Simulation summary

crystal & symmetry & case & method & remark & E$_{vac}$ − E$_{VBM}$ [eV] \\
\hline
Na$_2$CdSTe & P3m1 & (11-20) slab, 6.8 Å thick layer & r2SCAN+SOC & - & 4.9 \\
Ga$_4$AlP$_3$As$_2$ & R3m & (11-20) slab, 3.9 Å thick layer & r2SCAN & - & 5.8 \\
Ag$_2$GaBO$_4$ & I-4 & (100) slab, 7.3 Å thick layer & r2SCAN+rVV10 & - & 5.8 \\
VPt$_3$S$_3$Se$_5$ & Cm & 2D sheet, 2L & r2SCAN & doubtful & 5.5 \\
Ca$_2$ZrO$_4$ & Pbam & (100) slab, 5.7 Å thick layer & r2SCAN & - & 5.3 \\
La$_2$Se$_3$ & P2$_1$/m & (001) slab, 8.4 Å thick layer & LDA & - & 4.2 \\
BeZnSe$_2$ & - & (010) slab, thickness ≈ 8 Å, indexed as {110} in the underlying cubic cell, Te substituted for the outermost Se & vdW-DF2 & - & 4.7 \\
Li$_4$BaAs$_2$ & R-3m & (10-11) slab, 11.4 Å thick layer & PBEsol & - & 3.1 \\
Sr$_3$CoC$_3$N$_3$ & P6$_3$/m & (0001) slab, 5.3 Å thick layer & PBEsol & - & 2.4 \\
Tl$_2$HfSe$_3$ & P2$_1$/m & (010) slab, 7.9 Å thick layer & EV93 & - & 5.0 \\
Pb$_4$CdTe$_5$ & C2/m & (100) slab, 11.6 Å thick layer & r2SCAN & - & 4.6 \\
AgZnInSe$_3$ & Cm & (010) slab, 6.2 Å thick layer & r2SCAN+D3(BJ)-ATM & - & 5.7 \\
NiO$_2$ & P6$_3$mc & 2D sheet, 1-layer-thick film & r2SCAN+D3(BJ) & - & 8.8 \\
Sb$_2$S$_3$ & - & neutral sulfur-site vacancy (site 2 of 3) in a sheet, cell size N$_{atoms}$ = 30 & LDA & - & 4.9 \\
YGe$_2$NbO$_6$ & Amm2 & (010) slab, 12.4 Å thick layer & SOGGA & - & 6.0 \\
Ga$_2$SeS & R3m & 2D sheet, 4L & LDA & doubtful & 5.0 \\
YBr$_3$ & R-3 & 2D sheet, 1-layer-thick film & LDA & - & 7.6 \\
SrScCuTe$_3$ & Cmcm & (110) slab, 12.1 Å thick layer & PBEsol & - & 4.5 \\
imiterite (Ag$_2$HgS$_2$) & - & (010) slab, 15.7 Å thick layer & r2SCAN+SOC & - & 5.6 \\
Sc$_2$InN$_3$ & Pmmn & (001) slab, 9.6 Å thick layer & r2SCAN & - & 4.6 \\
HPbOI & C2/m & 2D sheet, 1-layer-thick film & rVV10 & - & 5.9 \\
BaSrBiAt & R3m & (11-20) surface, 7.5 Å film & HSE06 & - & 3.5 \\
Al5As2Sb3 & R3m & (11-20) surface, 8.4 Å film & LDA & - & 5.2 \\
trigonal Na$_3$InCl$_6$ & - & (0001) slab, 18.5 Å thick layer & HSE06 & - & 9.2 \\